Simulation summary

Formula; Case; Theory; Remark; Lower bound of log10 of the oxidized-Cu-to-SiO2 uptake-rate ratio at 150 °C; Upper limit of log10 of the uptake rate on oxidised Cu over that on SiO2 at 150 °C
Cu2O(100) with 5.6 bridging OH per nm² (a model of copper's native oxide) versus amorphous SiO2 with 4.1 OH per nm²; initial uptake of bis(2,4-dimethylpentadienyl)ruthenium with no inhibitor, precursor at 10 Pa; transition-state theory on HSE06-D3(BJ)//r2SCAN+rVV10 (no better than guessing on published processes); "r2SCAN+rVV10 missed its lab check on sticking probabilities; first steps on ideal surfaces, not a film's selectivity; one patch of a glass that a learned potential made; the limits are for a further step that takes 1 s or no time; the slab has a lower form; this approach missed its lab check on selectivity; uptake on SiO2 is rough; uptake on oxidised Cu may be too low"; -7.4; 1.7